- Al7ScN8 [Cm], Nb on the Sc site (NbSc), alloy with ordered site occupancies: HSE06 zero-phonon line for hole capture in charge state +1 3.04 eV, Franck-Condon shift dFC for capture of a hole by a center of charge +1 0.82 eV, average phonon energy ⟨ħω⟩ for hole trapping at a defect of charge +1 87 meV, Huang–Rhys factor (lower bound) for hole capture in the +1 charge state 9.5, classical barrier height Eb for nonradiative h⁺ capture at q = +1 1.50 eV, vertical emission energy for radiative hole capture by the +1 state 2.22 eV
- rutile (titanium dioxide), Re on the Ti site (ReTi), spin-polarized, total moment 0 μB at charge state +3 and 1 μB at charge state +2: r²SCAN (remark: depends on the cell's size; the host also self-traps holes; from an extrapolated curve; such barriers missed their lab check, and real ones can be far lower) activation barrier for capture of a hole at charge +2, Marcus model 0.08 eV
- polar orthorhombic Pca21 phase of ZrO2 codoped with nitrogen on 3.12% and fluorine on 3.12% of the anion sites, shift-across path via Pbcm (O crosses the cation planes), homogeneous reversal, Zr32O60N2F2 cell, zero stress: r²SCAN (remark: the same calculation in r2SCAN+rVV10 missed its lab check; real films switch at far lower fields) intrinsic coercive field from max. dE/dP along the path, forward switching 14.9 MV/cm, ideal coercive field from the steepest point of the switching energy profile, backward 14.3 MV/cm
- clean AlN(000-1) with a 2×2 Al-adatom reconstruction, reaction NH2N(CH3)2(g) → NH2* + N(CH3)2* (dissociative adsorption; NH2 goes to the N rest atom and N(CH3)2 to the Al adatom) at an adatom and the nearest rest atom (bare Al and bare N), 1.00 nm² supercell: r2SCAN+rVV10 (remark: this method missed its lab check on barriers; a state may be no true minimum) reverse barrier 1.56 eV
- Ga2O3 in the amorphous state, Ga atom (bonded to 5 O; to 4 O without the defect; 3.43 Å from the defect) at an O vacancy (charge +2; the missing O was bonded to 3 Ga; nearest metals Ga at 1.9 Å, Ga at 1.9 Å, Ga at 2.0 Å, Ga at 3.1 Å and Ga at 3.2 Å): HSE06 on r2SCAN geometries (remark: such values missed their lab check; a learned potential made the glass) ⁷¹Ga quadrupolar coupling constant C_Q 15.1 MHz
- decomposition of SiI3OCH3* to SiI2OCH3* + I* over silicon-terminated NbSi2(10-12) with preadsorbed oxygen (11.7 atoms/nm²), supercell area of 1.53 nm²: rev-vdW-DF2 (remark: the layer has a lower arrangement that the search missed; the surface itself rearranges; the layer rearranges into a higher form than its reference, and a lower one may exist; may include a further rebuilding of the surface) silicon-iodine distance in the activated complex (bond being broken) 2.63 Å, TS imaginary mode frequency with a frozen slab (absolute value) 17 1/cm, q_Bader(ads) at the TS -0.17 e, ZPVE correction to the forward barrier height -0.02 eV
- In2O3:P (Ia-3, [P] = 9.5×10²⁰ cm⁻³, 3.12% of In sites), r2SCAN cell dimensions of the dopant-free crystal, periodic neutral dopants on 6-coordinate sites with O ligands, local point group 2, spin-orbit effects excluded: r²SCAN (remark: not checked against measurements) theoretical VBM-referenced mean energy of the in-gap impurity band (IB) 0.17 eV, theoretical in-gap impurity band minimum (energy above the VBM) 0.02 eV, theoretical in-gap impurity band top (VBM = 0) 0.34 eV, occupied fraction of the impurity-derived gap states 100 %, P contribution to the impurity band in the band gap 0.0 %, combined contribution of the sites adjacent to the P dopant to the in-gap defect band 35 %
- self-trapped holes (a peroxide at charge +2) in amorphous Ga-Zn oxide (Ga:Zn = 1:1), EF at the bottom of the conduction band, pristine film as reference: HSE06 (remark: a learned potential made the glass; not checked against measurements, and a related check on crystals missed) site-to-site standard deviation of the formation energy with EF at the valence band maximum, q = +2 0.47 eV
- TiCpCl3 adsorbed on Si/Ti-terminated C54-TiSi2(131) (axes a < b < c): detailed balance with unit sticking on rev-vdW-DF2 (remark: this method missed its lab check on binding energies; some starts fell apart, so it may be short-lived) log10 k_des (s⁻¹) at 200 °C -11.2, log10 k_des (s⁻¹) at 300 °C -6.2, log10 k_des (s⁻¹) at 400 °C -2.6
- MoP [P-6m2], La migration by the vacancy mechanism, on Mo's site, paired with a vacancy of Mo: r²SCAN (remark: this method missed its lab check; a structure wasn't relaxed in its final electronic state; a saddle isn't fully relaxed; an upper bound) activation energy of diffusion at a fixed vacancy concentration 3.48 eV
- a single Zn adatom at an A step (with a square microfacet) of Au(111): transition-state theory on PBEsol with r2SCAN+rVV10's prefactor (remark: the same calculation in r2SCAN+rVV10 missed its lab check on barriers; the prefactor is assumed, and may be tenfold off) per-path rate constant for interlayer exchange down the step at 25 °C 1.4e+10 s⁻¹, per-path rate constant for interlayer exchange down the step at 100 °C 3.8e+10 s⁻¹
- Ge(100)-(2×1) with every dimer capped by one OH and one H, the OH groups aligned on one side of the row, N atom (in C4H13N2Si; bonded to 2 C and Si; accepting an H bond from O) of the adsorbed product of the step O-H* + SiH(NMe2)3 → O-SiH(NMe2)2* + HNMe2, areal coverage of 0.78 per square nanometer: r2SCAN ΔSCF on r2SCAN+rVV10 geometries (remark: not checked against measurements; the product may have lower forms) N 1s core-level shift (CLS) referenced to N with 2 C and one Si as bonded neighbors in the free tris(dimethylamino)silane (3DMAS) molecule -0.26 eV, N 1s BE shift (initial-state only, vs. N bound to 2 C and Si in (Me2N)3SiH gas) 1.01 eV, ΔEFS(N 1s) relative to N bonded to 2 C and Si in gaseous SiH(NMe2)3 -1.27 eV
- zircon (ZrSiO4), Ca on the Si site (CaSi): r²SCAN number of singly occupied orbitals in the +4 charge state 0.0, number of singly occupied orbitals in the +3 charge state 1, number of singly occupied orbitals in the +2 charge state 0.0, number of singly occupied orbitals in the +1 charge state 1, number of singly occupied orbitals in the 0 charge state 0.0, number of singly occupied orbitals in the -1 charge state 1
- pristine molybdenum (110) substrate, Cl atom (in Cl3OW; bonded to W, and to 3 Mo of the surface) of reacted WOCl4 (split into Cl3OW (on Mo) and Cl (on Mo)), areal coverage of 0.89 per square nanometer: r2SCAN ΔSCF on r2SCAN+rVV10 geometries (remark: its lab check passed, but had no case like this; other products may be lower) Cl 2p3/2 core-level binding energy relative to EF (calibrated against one experimental peak) 199.61 eV
- HZO [Pc], interstitial H atom adjacent to Y on the Zr site (H_{i}–Y_{Zr}), polar orthorhombic phase, Hf and Zr in alternate (001) planes, charge +1, spin 1/2, about C1 symmetry, nucleus: Hf with 7 O at 2.09 to 2.26 Å, 2.1 Å from the atom with the most spin: HSE06 (remark: a lower, rearranged state exists) N↑ − N↓ in the atom's Voronoi cell -0.009 electrons, p-orbital spin population in the atom's PAW sphere -0.001 electrons, integrated d spin density inside the atomic PAW sphere -0.009 electrons
- fluorinated wurtzite ZnO(0001), with 5.6 bridging F per nm², C atom (in C2H3O2; bonded to 2 O and C) of reacted acetic acid (split into C2H3O2 (on Zn) and H (on F)), areal coverage of 0.92 per square nanometer: HSE06 ΔSCF on r2SCAN+rVV10 geometries (remark: its lab check passed, but had no case like this; the slab has an unscreened polarization field; the slab's own field lowers the top's lines by roughly 0.2 eV against the substrate's; other products may be lower; less sure, as electrons probably drifted into a level that the hole pulls down) EB(C 1s) (adsorbate-free surface E_vac = 0, calibrated to one experimental line) 294.24 eV